Simulation summary

Task: estimate the PBE result for HfWVC3 [P-3m1] (at 5 GPa).
Answer: lowest ω_opt(Γ) (< 0 if imaginary) 44.34 cm⁻¹

Q: What does PBEsol give for trigonal C4Ge3Pb [P3m1]?
A: The mean density of states in a window of roughly ±0.2 eV centred on EF is 0.497 states/eV per atom.

Q: What does PBEsol give for trigonal MnO6SiSr2 [P-3m1] (remark: not the ground state)?
A: The second-order elastic constant C11 is 185.1 GPa, the second-order elastic constant C12 is 60.18 GPa, the second-order elastic constant C13 is 17.16 GPa, the second-order elastic constant C33 is 332.5 GPa, the second-order elastic constant C44 is -18.59 GPa and the largest single-site spin moment (m_max) is 2.355 μB.

Q: What does PBE give for La2YAl3O9 [P-3m1]?
A: The harmonic average of the effective mass of holes over crystal directions is 0.863 m_e, the G_VRH is 118.0 GPa, the modulus of elasticity (Hill average) is 294.2 GPa, the second-order elastic constant C11 is 379.1 GPa and the second-order elastic constant C12 is 109.8 GPa.